Computed values

crystal	space group	system	theory	remark	result
rutile TiO2	P42/mnm	Mg on Ti's site, charge -1, spin 1/2, about Cs symmetry, nucleus: Ti with 6 O at 1.91 to 2.02 Å, 4.54 Å from the atom with the most spin, mean of 2 alike	PBEsol on HSE06 geometries	this charge is never the stable one	⁴⁷Ti isotropic hyperfine coupling constant 0.00 MHz; axial component of the ⁴⁷Ti hyperfine tensor, (A∥ − a_iso)/2 -0.15 MHz; e²qQ/h of ⁴⁷Ti -16.7 MHz; site spin magnetisation (Voronoi-cell integration) -0.001 electrons
tetragonal SrTiO₃	-	Cu incorporated on the Ti sublattice (Cu_Ti), charge -2, spin 1/2, about C1 symmetry, nucleus: Ti with 6 O at 1.86 to 2.06 Å, 3.84 Å from the atom with the most spin, mean of 2 alike	PBEsol on HSE06 geometries	hardly checked against measurements for such a metal; some of the distortion may be the host's own	⁴⁷Ti isotropic hyperfine coupling constant -8.12 MHz; axial component of the ⁴⁷Ti hyperfine tensor, (A∥ − a_iso)/2 -1.41 MHz
4H-SiC	-	Ti at an interstitial site (Tiᵢ), 4H polytype, charge +2, spin 1, about C3v symmetry, nucleus: Ti with 6 C at 2.09 to 2.34 Å and 6 Si at 2.22 to 2.53 Å, part of the defect and with the most spin	PBEsol on HSE06 geometries	transition-metal guests' couplings missed their lab check; much of the isotropic part may be the PAW potential's error; the orbital term is left out, and may be large	⁴⁷Ti isotropic hyperfine coupling constant 14.7 MHz